DFT (PBEsol) predicts that Al3NP2 [P3m1, #156] (-1% biaxial strain parallel to (0001)) has a lowest optical phonon at the zone centre (negative if imaginary) of 84.92 cm⁻¹.
DFT (PBEsol) gives SnCdAg2Se4 [I-42m, #121] (+1.5% biaxial strain parallel to (110)) a lowest optical phonon at the zone centre (negative if imaginary) of 29.42 cm⁻¹.
DFT (PBEsol) gives AlLuGa2S6 [R3, #146] a lowest optical phonon at the zone centre (negative if imaginary) of 69.65 cm⁻¹, a mean electronic relative permittivity of 9.189 and a long-wavelength refractive index (mean over directions) of 3.031.
DFT (PBEsol) predicts that AgYSrS3 [Cmcm, #63] has a lowest optical phonon at the zone centre (negative if imaginary) of 48.09 cm⁻¹, a mean electronic relative permittivity of 6.768 and a long-wavelength refractive index (mean over directions) of 2.601.
PBEsol+D3 gives R-31 [P2_1, #4] (P = 4 GPa) a lowest optical phonon at the zone centre (negative if imaginary) of 106.4 cm⁻¹.
MACE-MPA-0 (machine-learned potential) gives CuW4 [I4/mmm, #139] a lowest optical phonon at the zone centre (negative if imaginary) of 73.79 cm⁻¹.
HSE06 hybrid DFT gives PtLiAgSb [F-43m] (on the lattice of PtPdAgSb) a lowest optical phonon at the zone centre (negative if imaginary) of 96.46 cm⁻¹.
MACE-MPA-0+D3(BJ) (machine-learned potential) gives SnIn2ZnN4 [I-42m, #121] a lowest optical phonon at the zone centre (negative if imaginary) of 121.4 cm⁻¹.
HSE12s predicts that Ni4PtZr [F-43m, #216] (P = 2.5 GPa) has a lowest optical phonon at the zone centre (negative if imaginary) of 128.5 cm⁻¹.
HSE06 hybrid DFT predicts that CsCl-type iron monosilicide (-2% biaxial strain parallel to (110)) has a lowest optical phonon at the zone centre (negative if imaginary) of 296.8 cm⁻¹.
N12 predicts that HgCdSeTe [Pm, #6] (under uniaxial strain of -0.8% in the [001] direction) has a lowest optical phonon at the zone centre (negative if imaginary) of 22.23 cm⁻¹.
r2SCAN meta-GGA gives AlB2As3 [I-4m2, #119] a lowest optical phonon at the zone centre (negative if imaginary) of 111.6 cm⁻¹, a mean lattice thermal conductivity at 300 K of 95.77 W/(m K), a lattice thermal conductivity across the c axis at 300 K of 110.6 W/(m K) and a mean lattice thermal conductivity at 300 K with a single isotope of each element of 97.87 W/(m K).
SevenNet-0 (machine-learned potential) gives InRhCuHf [F-43m, #216] a lowest optical phonon at the zone centre (negative if imaginary) of 74.85 cm⁻¹.
HSE06 hybrid DFT gives Zn3MgNa2K2P4 [Fmm2, #42] a lowest optical phonon at the zone centre (negative if imaginary) of 94.26 cm⁻¹.
r2SCAN meta-GGA gives InKO2 [P6_3/mmc, #194] a lowest optical phonon at the zone centre (negative if imaginary) of 54.09 cm⁻¹, a mean electronic relative permittivity of 3.602, a long-wavelength refractive index (mean over directions) of 1.898 and a birefringence (extraordinary less ordinary index) of -0.164.
PET-OMat-S (machine-learned potential) predicts that AlTiAu2 [Fm-3m, #225] (at the lattice parameters of Zr2TiAl) has a lowest optical phonon at the zone centre (negative if imaginary) of 44.00 cm⁻¹.